Calculated properties

4H-SiC in P63mc, interstitial Fe, 4H polytype, charge -1, spin 1/2, about C1 symmetry, nucleus: C with 4 Si at 1.78 to 1.94 Å and 1 Fe at 2.02 Å, 2.02 Å from the atom with the most spin | r2SCAN on HSE06 geometries (remark: in a test radical the isotropic part was over 25% off the all-electron value) | isotropic ¹³C hyperfine coupling constant: -6.64 MHz | dipolar part of the ¹³C hyperfine interaction, (A∥ − A_iso)/2: 2.45 MHz
diamond (carbon), substitutional oxygen atom (O_C), charge +1, spin 1/2, about C3v symmetry, nucleus: C with 4 C at 1.53 to 1.55 Å, 2.32 Å from the atom with the most spin, mean of 3 alike | PBEsol on HSE06 geometries | isotropic ¹³C hyperfine coupling constant: 35.0 MHz | dipolar part of the ¹³C hyperfine interaction, (A∥ − A_iso)/2: 4.42 MHz | local spin population from Voronoi analysis: 0.038 electrons